DFT-r2SCAN run on Ba2TiSnO6(210) surface [#225], same facet, different termination (remark: may be polar) finished: γ_surf = 1.48 J m⁻²
DFT-r2SCAN run on NaAlSi2O6 jadeite(110) surface finished: γ_surf = 0.92 J m⁻²